CrPd$_{3}$ in No. 139 by DFT-r2SCAN -> imaginary dielectric function ε$_{2}$ (interband only) at 0.5 eV 128, imaginary dielectric function ε$_{2}$ (interband only) at 0.75 eV 56, imaginary dielectric function ε$_{2}$ (interband only) at 1 eV 35, imaginary dielectric function ε$_{2}$ (interband only) at 1.25 eV 26, imaginary dielectric function ε$_{2}$ (interband only) at 1.5 eV 22, imaginary dielectric function ε$_{2}$ (interband only) at 2 eV 15
La$_{2}$MgPt$_{3}$Sn$_{4}$ in No. 115 by DFT-r2SCAN -> imaginary dielectric function ε$_{2}$ (interband only) at 0.5 eV 41, imaginary dielectric function ε$_{2}$ (interband only) at 0.75 eV 28, imaginary dielectric function ε$_{2}$ (interband only) at 1 eV 18, imaginary dielectric function ε$_{2}$ (interband only) at 1.25 eV 14, imaginary dielectric function ε$_{2}$ (interband only) at 1.5 eV 16, imaginary dielectric function ε$_{2}$ (interband only) at 2 eV 16
Ag2Ga5Al4 in C2/m by DFT-r2SCAN -> imaginary dielectric function ε$_{2}$ (interband only) at 0.5 eV 210, imaginary dielectric function ε$_{2}$ (interband only) at 0.75 eV 131, imaginary dielectric function ε$_{2}$ (interband only) at 1 eV 98, imaginary dielectric function ε$_{2}$ (interband only) at 1.25 eV 72, imaginary dielectric function ε$_{2}$ (interband only) at 1.5 eV 50, imaginary dielectric function ε$_{2}$ (interband only) at 2 eV 24
Ni$_{2}$SnTe$_{3}$ in No. 164 by r²SCAN+rVV10 -> imaginary dielectric function ε$_{2}$ (interband only) at 3 eV 12, imaginary dielectric function ε$_{2}$ (interband only) at 5 eV 6.1
Fe6Sn6Tm in P6/mmm by DFT-r2SCAN -> imaginary dielectric function ε$_{2}$ (interband only) at 3 eV 19, imaginary dielectric function ε$_{2}$ (interband only) at 5 eV 9.5
Ca$_{2}$LaIr in No. 63 by r²SCAN+rVV10 -> imaginary dielectric function ε$_{2}$ (interband only) at 0.5 eV 56, imaginary dielectric function ε$_{2}$ (interband only) at 0.75 eV 37, imaginary dielectric function ε$_{2}$ (interband only) at 1 eV 35, imaginary dielectric function ε$_{2}$ (interband only) at 1.25 eV 24, imaginary dielectric function ε$_{2}$ (interband only) at 1.5 eV 18, imaginary dielectric function ε$_{2}$ (interband only) at 2 eV 13
B2Ru5W2Zn in P4/mbm by DFT-r2SCAN -> imaginary dielectric function ε$_{2}$ (interband only) at 0.5 eV 35, imaginary dielectric function ε$_{2}$ (interband only) at 0.75 eV 22, imaginary dielectric function ε$_{2}$ (interband only) at 1 eV 27, imaginary dielectric function ε$_{2}$ (interband only) at 1.25 eV 34, imaginary dielectric function ε$_{2}$ (interband only) at 1.5 eV 36, imaginary dielectric function ε$_{2}$ (interband only) at 2 eV 25
Hf$_{2}$CrNi in No. 123 by DFT-r2SCAN -> imaginary dielectric function ε$_{2}$ (interband only) at 3 eV 15, imaginary dielectric function ε$_{2}$ (interband only) at 5 eV 12
SrPt$_{5}$Si$_{3}$ in No. 63 by DFT-r2SCAN -> imaginary dielectric function ε$_{2}$ (interband only) at 3 eV 11, imaginary dielectric function ε$_{2}$ (interband only) at 5 eV 6.7
BaNb$_{4}$O$_{5}$F in No. 123 by DFT-r2SCAN -> imaginary dielectric function ε$_{2}$ (interband only) at 3 eV 7.4, imaginary dielectric function ε$_{2}$ (interband only) at 5 eV 4.8
Y$_{4}$Pd$_{3}$Ag in No. 25 by DFT-r2SCAN -> imaginary dielectric function ε$_{2}$ (interband only) at 3 eV 7.1, imaginary dielectric function ε$_{2}$ (interband only) at 5 eV 6.0
TiTa$_{3}$N$_{4}$ in No. 221 by DFT-r2SCAN -> imaginary dielectric function ε$_{2}$ (interband only) at 0.5 eV 32, imaginary dielectric function ε$_{2}$ (interband only) at 0.75 eV 11, imaginary dielectric function ε$_{2}$ (interband only) at 1 eV 7.4, imaginary dielectric function ε$_{2}$ (interband only) at 1.25 eV 6.4, imaginary dielectric function ε$_{2}$ (interband only) at 1.5 eV 5.5, imaginary dielectric function ε$_{2}$ (interband only) at 2 eV 4.6